1. Ti4Ni3Zn2 (C2/m): DFT (r2SCAN) unscreened plasma frequency 2.79 eV, rms electron group velocity at EF 2.25 ×10⁵ m/s, bulk resistivity × electron mean free path 15.7 ×10⁻¹⁶ Ω m², smallest intraband plasma frequency 2.42 eV, largest principal plasma frequency 3.20 eV, product of resistivity and electron mean free path along the most favourable axis 12.7 ×10⁻¹⁶ Ω m²